According to r²SCAN+rVV10 and r²SCAN, Al2MgS2Se2 in R-3m has an electron Fröhlich parameter αe of 0.997, an electron-polaron binding energy Eb of 45 meV, an electron polaron effective mass of 0.54 m_e, a Fröhlich coupling constant α for holes of 2.53, a polaron binding energy Ep (holes) of 120 meV and a mean energy of the longitudinal polar phonons of 45 meV.
At the DFT-r2SCAN level, Ca2Ta2O7 in Fd-3m shows a highest longitudinal-optic (LO) polar mode frequency of 779 cm⁻¹.